Computed values

With GGA-PBEsol, we obtain for a (110)-oriented Heusler Co2MnGa surface in Fm-3m, #225 (film thickness 4.0 Å) a surface energy of 2.38 J/m². With r²SCAN, we obtain for a (001)-oriented HfMo2Si6 surface in C222, #21 (film thickness 19.5 Å) a surface energy of 2.12 J/m². Calculations on a (001)-oriented MnTe2 surface in Pa-3, #205 (film thickness 10.1 Å) with GGA-PBE yield a surface energy of 0.33 J/m². With PBEsol+D3, we obtain for a (11-20)-oriented CaAl2Si2 surface in P-3m1, #164 (film thickness 8.3 Å) a surface energy of 1.17 J/m². Calculations on a (10-10)-oriented wurtzite InP surface (film thickness 14.5 Å) with Vashishta (force field) yield a surface energy of 0.50 J/m². Experiment gives InP (F-43m) a surface energy of 0.86 J/m² ((110) face, fracture surface energy). With r²SCAN, we obtain for the (100) surface of SrCu2Sb2 in P4/nmm (9.0 Å film) (remark: doubtful: it includes the strain energy of another functional's geometry) a surface energy of 0.63 J/m². With GGA-PBE, we obtain for a (11-20)-oriented ordered Cd0.75Zn0.25Se0.5Te0.5 surface in P3m1, #156 (film thickness 4.4 Å) a surface energy of 0.12 J/m². Calculations on a (010)-oriented TaW surface in P2/m, #10 (film thickness 6.8 Å) with PET-OMat-S (machine-learned potential) yield a surface energy of 2.74 J/m². With r²SCAN, we obtain for a (100)-oriented Si2CGe surface in P-4m2, #115 (film thickness 15.6 Å) (remark: doubtful: it includes the strain energy of another functional's geometry) a surface energy of 0.62 J/m². With r²SCAN, we obtain for a (100)-oriented ScIn2N3 surface in Cmc2_1, #36 (film thickness 5.3 Å) a surface energy of 1.59 J/m². With GGA-PBEsol, we obtain for the (100) surface of Cu2NiSn in Pmmn (4.3 Å film) a surface energy of 1.22 J/m². With PET-OMat-S (machine-learned potential), we obtain for the (110) surface of CSi2 in Imma (3.8 Å film) a surface energy of 1.04 J/m². With DFT-LDA, we obtain for a (11-20)-oriented ordered W0.5Mo0.5N surface in P3m1, #156 (film thickness 7.0 Å) a surface energy of 2.93 J/m². With TPSS, we obtain for the (110) face of tiemannite (HgSe) (film thickness 4.4 Å) (remark: doubtful: it includes the strain energy of another functional's geometry) a surface energy of 0.08 J/m². With GGA-PBE, we obtain for a (110)-oriented chalcopyrite MgSiAs2 surface in I-42d, #122 (film thickness 4.2 Å) a surface energy of 0.52 J/m². Calculations on the (100) face of cassiterite (SnO2) (film thickness 7.2 Å) with rigid-ion Morse (force field) yield a surface energy of 2.19 J/m².